{"compound": "gaseous Fe(C2H4)(CO)3", "system": "name: tricarbonyl(ethylene)iron", "method": "r2SCAN-D4//ωB97X-D3(BJ)", "remark": "not checked against measurements; a ground state's spin is unsure", "vertical ionization energy [eV]": 7.95, "adiabatic ionization energy [eV]": 7.66, "vertical electron affinity [eV]": 1.59, "adiabatic electron affinity [eV]": 2.32}
{"compound": "a-In–Ga–Zn–O with cation ratio In:Ga:Zn = 2:2:1", "system": "In atom (bonded to 6 O; 3.87 Å from the defect) at interstitial H (charge -1; as H on metal; nearest metals In at 1.8 Å, In at 2.0 Å, Ga at 2.8 Å, In at 3.1 Å and Zn at 3.2 Å)", "method": "LAK on r2SCAN geometries", "remark": "such values missed their lab check, which had only other elements; a learned potential made the glass; usually not the lowest form at this charge", "quadrupole coupling C_Q of ¹¹⁵In [MHz]": 262}
{"compound": "loss of one I atom from adsorbed CH3I to the Al/Rh-terminated RhAl(110) surface, leaving CH3* and I*", "method": "r2SCAN+rVV10//rev-vdW-DF2", "remark": "not checked against measurements", "reaction energy (each species adsorbed separately) [eV]": -1.43}
{"compound": "hcp cobalt", "system": "vacancy-mediated Cu diffusion on the Co sublattice, path: the lowest for long-range travel", "method": "PBEsol", "remark": "a rival form or path lies close; the same calculation in RPBE missed its lab check", "migration volume (positive if pressure raises the barrier) [Å³]": 1.5, "slope of the migration barrier with tensile biaxial strain in the (001) plane [meV/%]": -51, "slope of the migration barrier with tensile strain under uniaxial stress along [100] (minimum over orientations) [meV/%]": -44, "slope of the migration barrier with tensile strain under uniaxial stress along [100] (maximum over orientations) [meV/%]": 44}
{"compound": "a-In–Ga–Zn–O with cation ratio In:Ga:Zn = 10:1:1", "system": "O atom (bonded to 4 In; 3.78 Å from the defect) at an O vacancy (charge +2; the missing O was bonded to 4 In; nearest metals In at 2.1 Å, In at 2.3 Å, In at 2.7 Å, In at 2.9 Å and In at 3.2 Å)", "method": "r2SCAN", "remark": "not checked against measurements; a learned potential made the glass; without the cell's charged background, about 0.2 eV higher per unit of positive charge; with the core hole its sign may differ", "initial-state O 1s binding-energy shift (relative to its element's mean in the defect-free film) [eV]": 0.14, "initial-state O 1s binding-energy shift (relative to the same atom without the defect) [eV]": 0.17}
{"compound": "amorphous Si4O5N2", "system": "one CH4 molecule", "method": "transition-state theory on r2SCAN on r2SCAN+rVV10 geometries", "remark": "not checked against measurements; a learned potential made the glass; uncertain by an order of magnitude or more; a real film may be far more permeable", "log10 of the permeability in mol/(m s Pa) (dilute gas, 25 °C, median over 5 cells)": -70.9, "log10 of the permeability in mol/(m s Pa) (dilute gas, 200 °C, median over 5 cells)": -50.3, "log10 of the permeability in mol/(m s Pa) (dilute gas, 400 °C, median over 5 cells)": -39.9, "log10 of the permeability in mol/(m s Pa) (dilute gas, 900 °C, median over 5 cells)": -29.2}
{"compound": "gas-phase dissociative ionization e⁻ + AcOMe → CH3C(O)OCH2 + H⁺ + 2 e⁻", "system": "parent molecule: methyl acetate", "method": "B2GP-PLYP-D3(BJ)//ωB97X-D3(BJ)", "remark": "this method's mean absolute error is over its lab check's limit; a structure keeps a stray imaginary mode", "thermochemical threshold energy at 0 K [eV]": 17.69}
{"compound": "gas-phase ligand-exchange reaction MoCl5 + SiH(CH3)3 → MoHCl4 + SiCl(CH3)3", "method": "PW6B95-D3(BJ)//ωB97X-D3(BJ)", "remark": "not checked against measurements", "reaction enthalpy at 298 K [kJ/mol]": -52.8}
{"compound": "hexagonal lanthana", "space_group": "#164", "system": "F replacing O, Wyckoff 1a site, coordinated by 6 La and 6 O, mean neighbour distance 2.94 Å", "method": "DD-RSH-CAM", "remark": "a lower state may be missing; a further charge may be stable; this method missed its lab check", "highest stable charge [e]": 1}
{"compound": "a-In–Ga–Zn–O with cation ratio In:Ga:Zn = 1:4:1", "system": "Zn atom (neighbours O at 1.91, 1.99 and 2.03 Å; H at 1.72 Å; nearest metal Ga at 3.12 Å; 1.72 Å from the defect) at an O vacancy holding one H (charge +1; as H on metal; the missing O was bonded to 1 In and 2 Ga; nearest metals Zn at 2.0 Å, In at 2.3 Å, Ga at 2.7 Å, Ga at 3.1 Å and Ga at 3.4 Å)", "method": "r2SCAN", "remark": "such values missed their lab check; a learned potential made the glass; includes a lasting rearrangement of the glass; the sign means little, as η is near 1", "quadrupole coupling C_Q of ⁶⁷Zn [MHz]": -15.4, "field-gradient asymmetry η": 0.91}
{"compound": "wurtzite zinc oxide", "space_group": "#186", "system": "defect pair of Mg replacing Zn and a Zn vacancy defect, charge -1, spin 1/2, about Cs symmetry, nucleus: Zn with 4 O at 1.96 to 1.99 Å, 4.81 Å from the atom with the most spin, mean of 2 alike", "method": "r2SCAN on HSE06 geometries", "remark": "the isotropic part lacks core polarization", "isotropic ⁶⁷Zn hyperfine coupling a [MHz]": -3.24, "axial ⁶⁷Zn hyperfine coupling b (A∥ = a + 2b) [MHz]": 0.41}
{"compound": "amorphous Si3N4 with surface densities of 4.3 NH2 and 4.3 NH per nm²", "system": "reaction N-H* + TiI4 → N-TiI3* + HI, 1.16 nm² supercell, gas pressure 10 Pa", "method": "transition-state theory on rev-vdW-DF2//r2SCAN+rVV10", "remark": "this method missed its lab check on sticking probabilities; its edge-sharing tetrahedra may be unusually reactive; one patch of a glass that a learned potential made; other bonds change too; the adsorbed by-product has given its proton to another atom; the slab has a lower form", "log10 of the net rate per site in s⁻¹, ignoring competing reactions (150 °C)": 3.6, "log10 of the net rate per site in s⁻¹, ignoring competing reactions (250 °C)": 2.5, "log10 of the net rate per site in s⁻¹, ignoring competing reactions (350 °C)": 1.6, "log10 of the net rate per site in s⁻¹, ignoring competing reactions (450 °C)": 1.0}
{"compound": "TiSi2 (titanium disilicide)", "space_group": "#63", "system": "atomic site-swapping disorder, degree of long-range order η = 0.75, 1 for perfect order, 0 for a random alloy", "method": "PBEsol", "root-mean-square displacement of the atoms from their lattice sites [Å]": 0.30, "largest principal strain against the perfect crystal at equal volume (in any cell, uncertain by up to 2 points) [%]": 2.9}
{"compound": "a C dangling bond (backed by three Si) near the interface of SiO2 on the polar faces of 4H-SiC", "system": "0.8 Å into the 4H-SiC from interface 2, the C face, (000-1), of 4H-SiC against SiO2, total charge +1, reaction: C-H → bare C + H in a nearby bond", "method": "r2SCAN", "remark": "one path at one site in one model; the bonds that change differ from those named; the same calculation in HSE06 missed its lab check", "energy of the transition state relative to the neutral passivated site alone and a hole at the valence edge of 4H-SiC [eV]": 3.41, "energy of the final state relative to the neutral passivated site alone and a hole at the valence edge of 4H-SiC [eV]": 2.47}
{"compound": "gas-phase reaction ZrCl3(OPh) → ZrCl3 + OPh", "method": "ωB97M(2)//PBE0-D3(BJ)", "remark": "not checked against measurements", "bond dissociation enthalpy at 298 K [kJ/mol]": 415.7}
{"compound": "α-quartz silica", "system": "Y replacing Si, charge 0, spin 1/2, about C1 symmetry, nucleus: Si with 4 O at 1.60 to 1.67 Å, 1.67 Å from the atom with the most spin", "method": "PBEsol on HSE06 geometries", "net spin on the atom (in its Voronoi cell) [electrons]": -0.004}
{"compound": "the gas-phase reaction [ZnBr2]2 → 2 ZnBr2", "method": "ωB97M(2)//PBE0-D3(BJ)", "remark": "not checked against measurements", "dissociation enthalpy at 298 K [kJ/mol]": 81.9}
{"compound": "fluorinated anatase TiO2(101), with 10.3 F per nm²", "system": "reaction Ti* + 4 F* + 3 Al(CH3)3(g) → Ti vacancy + TiF(CH3)3(g) + 3 AlF(CH3)2(g) at a top Ti atom (originally bonded to 4 O and 2 F), 1.16 nm² cell", "method": "rev-vdW-DF2//r2SCAN+rVV10", "remark": "r2SCAN+rVV10 missed its lab check on which materials etch", "overall reaction energy per atom removed [eV]": 3.28}
{"compound": "gas-phase dissociative electron attachment e⁻ + Sn(iPr)(NMe2)2 → Sn(iPr)(NMe2)⁻ + NMe2", "method": "B2GP-PLYP-D3(BJ)//ωB97X-D3(BJ)", "remark": "not checked against measurements", "thermochemical threshold energy at 0 K [eV]": 0.59}
{"compound": "N(CH3)2* on W(110)", "system": "surface cell area 1.14 nm²", "method": "rev-vdW-DF2", "work function (3.5 per nm²) [eV]": 3.25, "mean Bader charge per adsorbate (3.5 per nm²) [e]": -0.58, "work function (5.3 per nm²) [eV]": 3.02, "mean Bader charge per adsorbate (5.3 per nm²) [e]": -0.53}
{"compound": "P21/c Hf0.5Zr0.5O2 with 12.5% of the cations replaced by Er, charge-balanced by O vacancies at 3.12% site concentration", "system": "unstressed, disorder represented by a single Hf14Zr14Er4O62 quasirandom cell", "method": "LDA", "mean static permittivity (at fixed strain)": 18.0, "lowest principal static permittivity (at fixed strain)": 15.5, "middle principal static permittivity (at fixed strain)": 18.3, "highest principal static permittivity (at fixed strain)": 20.1}
{"compound": "Sn2Ir", "space_group": "#225", "system": "r2SCAN-relaxed structure", "method": "r2SCAN + SOC + Boltzmann transport with a constant mean free path", "remark": "the same calculation in r2SCAN missed its lab check", "ordinary weak-field Hall coefficient at 295 K (negative if electron-like) [×10⁻¹⁰ m³/C]": 2.58}
{"compound": "an isolated pair of neutral Be and Rb atoms", "system": "lowest electronic state found, spin-unrestricted", "method": "scalar-relativistic r2SCAN", "net number of unpaired spins (2.4 Å apart)": 1, "net number of unpaired spins (2.6 Å apart)": 1, "net number of unpaired spins (2.8 Å apart)": 1, "net number of unpaired spins (3 Å apart)": 1}
{"compound": "single Co adatom on Pt(111) covered by one pseudomorphic Ag layer", "method": "transition-state theory on PBEsol", "remark": "not checked against measurements; the added element's arrangement is assumed; only a scale, as the barrier is under 3 kT", "rate per path of hopping in the easiest direction (25 °C) [s⁻¹]": 1.4e+11, "rate per path of hopping in the easiest direction (100 °C) [s⁻¹]": 2.5e+11, "rate per path of hopping in the easiest direction (250 °C) [s⁻¹]": 4.7e+11, "rate per path of hopping in the easiest direction (400 °C) [s⁻¹]": 6.7e+11}